{"compound": "C14 ZrAl₂", "method": "r2SCAN", "pressure coefficient dω/dp of the highest optical phonon [cm-1/GPa]": 5.9, "mode Grüneisen parameter of the highest-frequency phonon": 1.49, "lowest mode gamma of vibrations at 50 cm-1 or higher": 1.19, "bulk modulus [GPa]": 121}